rutile TiO2 with 1 Ga for Ti and 1 interstitial Li in 16 formula units (lowest arrangement found, stress-free, space group Cm, the ideal rutile cell's axes a ≤ b) was studied in PBEsol (remark: not checked against measurements; the rutile cell can't hold a distortion that may lower it; undoped rutile TiO2 comes out much too soft; includes local shifts around the defects), where its average a-axis polar displacement of titanium atoms equals 0.004 Å, its mean Ti polar displacement along the b axis equals 0.004 Å, its average c-axis polar displacement of titanium atoms equals 0.000 Å and its P_ionic from formal oxidation states equals 1.0 μC/cm2.